Within r²SCAN+rVV10, a loss peak (mostly the Mo-O stretch of O bonded to Mo) in the infrared difference spectrum (after less before, reacting groups only, field normal to the surface, 20 cm-1 line width) of the step MoO2Cl* → MoO2* + Cl* (earlier: MoO2Cl2 dissociates at its bond to Cl) on bare anatase TiO2(101) (1.2 nm² cell) (remark: not checked against measurements; the product may have lower forms) is found to have an IR intensity loss per cell (equivalent single line of the same peak height) of 5.4 km/mol.